First-principles data

Task: estimate the optB86b-vdW result for ordered Sn0.5Ge0.5Se (P2_1/m).
Answer: calculated bandgap energy 0.8 eV

Q: What does PBEsol+DMFT give for a neutral W vacancy (site 2 of 2) in W2Rh3Co3 (P-6m2) (24-atom cell)?
A: The long-time d-shell moment in the paramagnet (maximum over sites) is 0.624 μ_B and the largest equal-time local magnetic moment of any d shell is 1.592 μ_B.

Task: estimate the MS-PBEl result for a neutral Sc vacancy in Ba3Sc2TaO9 (P-3m1) (30-atom cell, from the pure elements) (remark: doubtful: it includes the strain energy of another functional's geometry).
Answer: E_form 14.5 eV

Q: What does r2SCAN+SOC give for the (11-20) surface of PtB (P-3m1) (7.7 Å film)?
A: The DOS near EF (about ±0.2 eV) is 0.262 states/eV per atom.